Calculated properties

| formula | system | method | remark | result |
|---|---|---|---|---|
| initially bare Si(100), with buckled dimers (p(2×2)), then modified (added Br: 6.8 per nm²) | recoil ejection of Br from the surface, kick along the outward normal to the Br atom, which has 1 Br-Si bond to the surface and is outermost, 1.18 nm² cell at 0 K, one trajectory after a recoil of 4.868 eV | r2SCAN molecular dynamics | - | potential energy gain after 16.15 fs 0.81 eV; potential energy gain after 34.85 fs 1.81 eV; potential energy gain after 53.53 fs 2.69 eV; potential energy gain after 81.35 fs 3.60 eV; potential energy gain after 121.1 fs 3.84 eV |
| bare (111) face of Pt | one impact of a neutral 4 eV Xe atom, θi = 45° from the normal, impact parameters b1 = 1.30 Å and b2 = 0.93 Å (both top-layer Pt), Ts = 0 K, depth = 0 at the topmost host atom, negative above | r2SCAN molecular dynamics | one trajectory, not a mean | potential energy gain after 1.3 fs -0.06 eV; potential energy gain after 27.2 fs -0.09 eV; potential energy gain after 53.7 fs -0.13 eV; potential energy gain after 80.1 fs -0.07 eV; potential energy gain after 107.1 fs 0.30 eV; potential energy gain after 136.2 fs 1.10 eV |
| bare (100) face of W | one impact of a neutral 8 eV He atom, target at 0 K, bombarded at normal incidence, line of incidence 1.16 and 1.63 Å from two W atoms in the top surface plane, depth zero at the highest host atom, negative on the vacuum side | r2SCAN molecular dynamics | one trajectory, not a mean | potential energy gain after 0.7 fs 0.04 eV; potential energy gain after 4 fs 0.17 eV; potential energy gain after 7.4 fs 0.50 eV; potential energy gain after 10.9 fs 1.49 eV; potential energy gain after 15.9 fs 5.71 eV; potential energy gain after 21.1 fs 6.92 eV |